Within r2SCAN, K3PbRh3O8 [R-3m, #166] is found to have an n-type DOS effective mass of 1.5 m_e, an effective density of states at the conduction band edge at room temperature of 4.5e+19 cm⁻³, an energy distance from the lowest conduction band to the next of 0.53 eV, a hole effective mass m_h* of 4.5 m_e, a valence band DOS mass of 11 m_e and an effective density of states at the valence band edge at room temperature of 9.1e+20 cm⁻³.

Cr2XeF10 [P-1, #2] was studied in r2SCAN+U+rVV10, where its n-type DOS effective mass equals 12 m_e, its effective density of states at the conduction band edge at room temperature equals 1e+21 cm⁻³, its energy of the next same-spin conduction band above the lowest conduction band equals 0.02 eV, its separation between the spin-up and spin-down conduction band minima equals 0.77 eV, its valence band DOS mass equals 19 m_e and its effective density of states at the valence band edge at room temperature equals 2.1e+21 cm⁻³.

Cs2IrBrCl5 [I4mm, #107] was studied in r2SCAN+rVV10, where its n-type DOS effective mass equals 8.0 m_e, its effective density of states at the conduction band edge at room temperature equals 5.7e+20 cm⁻³, its energy of the next same-spin conduction band above the lowest conduction band equals 1.78 eV, its hole effective mass m_h* equals 4.6 m_e, its valence band DOS mass equals 3.9 m_e and its effective density of states at the valence band edge at room temperature equals 1.9e+20 cm⁻³.

C10H10F6N2Ti [Ibam] was studied in r2SCAN+rVV10, where its n-type DOS effective mass equals 9.9 m_e, its effective density of states at the conduction band edge at room temperature equals 7.8e+20 cm⁻³, its energy distance from the lowest conduction band to the next equals 0.00 eV, its hole effective mass m_h* equals 31 m_e, its valence band DOS mass equals 27 m_e and its effective density of states at the valence band edge at room temperature equals 3.5e+21 cm⁻³.